First-principles data

compound & symmetry & theory & remark & lowest ω_opt(Γ) (< 0 if imaginary) [1/cm] \\
\hline
Fe2CoAl & F-43m & PET-OMat-S (machine-learned potential) & - & 233.9 \\
PbLu2Cl2 & R-3m, rhombohedral & rVV10 & - & 65.26 \\
Ni4IrSc5 & P4/mmm, tetragonal & MACE-MPA-0 (machine-learned potential) & - & 48.43 \\
Nb2PtSe6 & C2/m, monoclinic & rVV10 & - & 50.96 \\
Mn2PbO6 & P-31m, trigonal & r²SCAN & not the ground state & 136.1 \\
Pd3Cu & Pm-3m & MEAM (force field) & - & 116.8 \\
ScZr4Co5 & P4/mmm & PBEsol & - & 48.14 \\
AuMgSr2 & P4/mmm, tetragonal & PET-OMat-S (machine-learned potential) & - & 64.63 \\